{"formula": "amorphous SiO2 with a surface F coverage of 4.1 nm⁻²", "case": "etch step (*O)SiF3 + CF4(g) → *OCF3 + SiF4(g) (CF4 breaking the last Si-O back bond; once the site has reacted with 1 HF), reacting Si initially has nearest neighbors F at 1.56, 1.57 and 1.57 Å and O at 1.61 Å and loses its bond to the one at 1.61 Å, 1.45 nm² cell", "xc": "HSE06-D3(BJ)//r²SCAN+rVV10", "remark": "one edge is a state of the slab's back; one patch of a glass that a learned potential made; one site of one small amorphous model; the surface is metastable, as it has a lower form", "lowest unoccupied energy level of the slab relative to vacuum after the reaction step and removal of any gaseous product [eV]": -2.20}